Calculated properties

formula; symmetry; method; maximum local magnetic moment [μB]; volume magnetization μ_0M [T]; absolute spin polarisation at the Fermi level [%]; E(lowest non-FM order) − E(FM) [meV per magnetic atom]
MgMnCrSe₃; Cm, No. 8; r2SCAN+rVV10; 4.38; 0.00; 0.0; -22